{"compound": "OH-terminated amorphous SiO2 (4.1 OH nm⁻²)", "system": "reaction O-[C3H9Si]* + HfCp2Cl2 → O-Hf(C5H5)2Cl* + [C3H9Si]Cl (HfCp2Cl2 = dichlorobis(cyclopentadienyl)hafnium) at a full inhibitor layer of (dimethylamino)trimethylsilane (bound by SiMe3(NMe2) + H* → SiC3H9* + C2H7N; 2.8 per nm²), 1.45 nm² supercell", "method": "r2SCAN+rVV10", "remark": "not checked against measurements; a higher saddle may lie on the way; one patch of a glass that a learned potential made; the slab has a lower form", "transition-state energy (relative to the separated reactants) [eV]": 2.14, "activation barrier (from the adsorbed state) [eV]": 2.77}